DFT results

HfO2 (Pca21), Mg on Hf's site, charge -1, spin 1/2, about C1 symmetry, nucleus: Hf with 7 O at 2.02 to 2.24 Å, 2.24 Å from the atom with the most spin
functional: r²SCAN on HSE06 geometries
remark: this charge is never the stable one; the electron may be partly the host's own; the isotropic part lacks core polarization
A_iso(¹⁷⁷Hf): -15.8 MHz
¹⁷⁷Hf dipolar HFC A_dip (A∥ = A_iso + 2A_dip): 0.27 MHz

clean In₂O₃(111) slab with the bixbyite structure, reaction In* + iPrOH(g) → In(OiPr)* + H* (on O) at a top In atom (originally bonded to 5 O), 1.78 nm² surface cell
functional: rev-vdW-DF2//r²SCAN+rVV10
remark: not checked against measurements; a state may be metastable
ligand uptake energy (negative = exothermic): -1.48 eV

NH₃-assisted aqueous hydrolysis of the Si-Si bond of SiH₂-Si on a cage edge, in a ten-atom silicon cluster model capped with H mimicking a (100) face, with 3 extra water molecules treated explicitly, 1 mol L⁻¹ etchant, direct pathway involving no adduct
functional: PBE0-D3(BJ)/SMD//B3LYP-D4
remark: this method missed its lab check; the change with temperature is unreliable
log10 of the Eyring rate constant per bond (s⁻¹) at 80 °C and 1 M etchant: 1.0

zinc-blende SiGe (F-43m), C on Si's site next to interstitial H, an ordered alloy, net spin 0 μB at charge +1 and 1 μB at charge 0
functional: HISS
remark: the same atoms are lower as another defect; such values missed their lab check
relaxation energy in charge state +1, from the equilibrium geometry of charge state 0: 0.14 eV
mean number of phonons emitted (Huang–Rhys factor) on relaxing in charge state +1 from the charge 0 geometry: 6.8
ħω_eff, charge state q = +1, along the +1/0 configuration coordinate: 21 meV
relaxation energy in charge state 0, from the equilibrium geometry of charge state +1: 0.11 eV
mean number of phonons emitted (Huang–Rhys factor) on relaxing in charge state 0 from the charge +1 geometry: 5.8
ħω_eff, charge state q = 0, along the +1/0 configuration coordinate: 19 meV

amorphous oxide of In and Ga in the atomic ratio 3:1, In atom (bonded to 6 O; 3.06 Å from the defect) at interstitial H (charge -1; as H on metal; nearest metals In at 1.9 Å, In at 1.9 Å, In at 2.4 Å, In at 3.1 Å and In at 3.2 Å)
functional: LAK on r²SCAN geometries
remark: such values missed their lab check, which had only other elements; a learned potential made the glass; usually not the lowest form at this charge
quadrupole coupling constant C_Q of ¹¹⁵In: 243 MHz

amorphous In-Ga oxide (In:Ga = 2:1), Ga atom (bonded to 4 O; 3.98 Å from the defect) at an O vacancy (charge 0; the missing O was bonded to 4 In; nearest metals In at 1.7 Å, In at 1.9 Å, In at 2.3 Å, In at 2.4 Å and Ga at 3.5 Å)
functional: r2SCAN
remark: not checked against measurements; a learned potential made the glass; it may ionize in a larger cell; with the core hole its sign may differ
ΔE_B(Ga 1s, initial state) with respect to the pristine-film Ga average: -0.21 eV
initial-state Ga 1s core-level binding energy shift relative to the same atom in the defect-free structure: 0.28 eV

zinc-blende GaAs (F-43m), interstitial As, net spin 1 μB at charge 0 and 0 μB at charge -1, in a metastable form at charge 0
functional: DD-r²SCAN
total mass-weighted distortion ΔQ (0/-1): 8.03 amu^½ Å
maximum ionic displacement between the 0 and -1 charge states: 0.37 Å

(101)-oriented alpha-cristobalite SiO₂ with a silanol number of 4.9 OH/nm2 (all single silanols), reaction O-Zr(C5H5)(NMe2)(OH)* + H2O → O-Zr(C5H5)(OH)2* + HNMe2 (co-reactant's ligand exchange; following O-H* + ZrCp(NMe2)3 → O-Zr(C5H5)(NMe2)2* + HNMe2 and then O-Zr(C5H5)(NMe2)2* + H2O → O-Zr(C5H5)(NMe2)(OH)* + HNMe2; the grafted Zr is bonded to one O of the surface), 1.63 nm² supercell
functional: RPBE//r²SCAN+rVV10
remark: r2SCAN+rVV10 missed its lab check on barriers
activation barrier, largest rise from a minimum to a saddle: 0.51 eV
TS energy relative to isolated reactants: 0.27 eV
E_a,rev, largest minimum-to-saddle rise: 0.97 eV
overall barrier for reaction and desorption, taken as the largest uphill energy difference from any earlier to any later state: 0.51 eV